Simulation summary

Compound  Space group  Case  Functional  Remark  Result
CoPt2Ni9  P-3m1  -1% biaxial strain in the (0001) plane  DFT-PBEsol  -  unit-cell edge length a 4.988 Å; lattice parameter c 6.200 Å; density 12.15 g cm⁻³; average distance from each atom to its closest neighbor 2.471 Å; shortest bond length from Co to its first coordination sphere 2.468 Å; d_max from Co to its first coordination shell 2.494 Å
CoGaRuZr  No. 111  -  WC  -  DOS near E_F (about ±0.4 eV) 0.376 states/eV per atom; spin polarization P close to the Fermi level 1.84 %
Zr3NbIn2C2  P3m1  -  HSE12  -  theoretical VBM–CBM gap 0.00 eV
Cs4Li2PBi  Amm2  -  DFT-r2SCAN  -  ΔH_f -0.53 eV per atom
CdWN2  P63/mmc  -  DFT-HSE06  -  DOS near E_F (about ±0.2 eV) 0.054 states/eV per atom; Hill shear modulus 100.1 GPa; polycrystalline Young's modulus (Hill) 264.3 GPa; C11 505.9 GPa; C12 188.2 GPa; C13 120.2 GPa
BiSbSrZn  No. 139  -  DFT-r2SCAN  -  ΔH_f -0.63 eV per atom
Ag4CuNiSn2  Pm  -0.5% uniaxial strain along [100]  BLYP  doubtful: it relaxed to a cell whose proportions differ from the given one's by over 8%  volume 19.4 Å^3/atom
F6NO2Pt  No. 65  at 6 GPa  rev-vdW-DF2  -  DOS near E_F (about ±0.2 eV) 0.650 states/eV per atom; spin polarization P close to the Fermi level -59.28 %; highest spin magnetic moment among all atomic sites 0.429 Bohr magnetons
CrVO4-type PVO4  Cmcm  spins up-down-up-down  HSE03  -  theoretical VBM–CBM gap 2.97 eV
Cl6Cs2LiTi  No. 164  -  PBEsol0  -  theoretical VBM–CBM gap 3.26 eV
CrZn  No. 129  spins up-up-down-down  DFT (LDA)  -  highest spin magnetic moment among all atomic sites 0.000 Bohr magnetons; E − E(FM start) 0.000 meV per Cr atom
Mg2NY6  No. 225  -2.4% biaxial strain in the (001) plane, other dimensions held  DFT-HSE06  -  theoretical VBM–CBM gap 0.00 eV
YScGaN3  Imm2  -  DFT (LDA)  -  theoretical VBM–CBM gap 0.84 eV
GeNiZr  No. 129  at 15 GPa  DFT-r2SCAN  -  DOS near E_F (about ±0.2 eV) 0.457 states/eV per atom
Co3Si  P63/mmc  -3% uniaxial strain along [1-100]  r2SCAN+rVV10  -  DOS near E_F (about ±0.2 eV) 0.895 states/eV per atom; E(ε) − E(0) 12.10 meV/atom; longitudinal stress in uniaxial tension (+) or compression (−) -12.98 GPa
Mg5Sc3  No. 139  -  DFT-PBEsol  -  volume 22.4 Å^3/atom